First-principles data

Crystal & Symmetry & Theory & Result \\
\hline
Cu1 Si1 Ta1 & Imma & DFT (r2SCAN) & states at the Fermi level per eV per atom of its element (Ta 5d) 0.23; states at the Fermi level per eV per atom of its element (Cu 3d) 0.041; states at the Fermi level per eV per atom of its element (Si 3p) 0.046 \\
Sr2UPuO6 & P21/c & r2SCAN+U & mean Bader basin volume (Sr) 17.2 Å³; mean Bader basin volume (U) 15.4 Å³; mean Bader basin volume (Pu) 18.2 Å³; mean Bader basin volume (O) 15.3 Å³ \\
Hf1 Mg4 & I4/mmm & DFT (r2SCAN) & interband ε2 (3 eV) 7.5; interband ε2 (5 eV) 2.3 \\
Ca3 In9 Pd2 & Immm & DFT (r2SCAN) & reflectance (450 nm) 60 %; reflectance (550 nm) 60 %; reflectance (633 nm) 62 %; reflectance (650 nm) 63 % \\
Mg1 Pt6 Ta1 & P4/mmm & DFT (r2SCAN) & reflectance (450 nm) 65 %; reflectance (550 nm) 56 %; reflectance (633 nm) 56 %; reflectance (650 nm) 57 % \\
Ag2 Zn1 & C2/m & DFT (r2SCAN) & colour CIELAB (L*) 93; colour CIELAB (a*) 0.00; colour CIELAB (b*) 15; colour CIELAB (C*) 15 \\
Ce2 K2 Mn1 Se6 & C2/m & r2SCAN+rVV10 & hole mass (at 12° from [10−1]) 8.1 m_e; hole mass (along b) 9.8 m_e; hole mass (at 5° from [101]) 34 m_e \\
Ca2RhIr3Si4 & P-4m2 & DFT (r2SCAN) & mean Bader basin volume (Ca) 12.4 Å³; mean Bader basin volume (Rh) 19.4 Å³; mean Bader basin volume (Ir) 25.6 Å³; mean Bader basin volume (Si) 11.5 Å³ \\